Simulation summary

Task: estimate the r²SCAN+rVV10 result for PH3 on α-quartz SiO2(0001) with a surface F density of 9.7 nm⁻² (non-dissociative adsorption, θ = 0.70 nm⁻²).
Answer: Bader net charge on the adsorbed molecule or its fragments 0.04 e and vacuum energy level shift on adsorption -0.19 eV

Q: What does r²SCAN+rVV10 give for HSiMe3 adsorbed on clean Al(111) (non-dissociative adsorption, θ = 0.91 nm⁻²) (remark: some Bader basins are ill defined)?
A: The Bader net charge on the adsorbed molecule or its fragments is -0.08 e.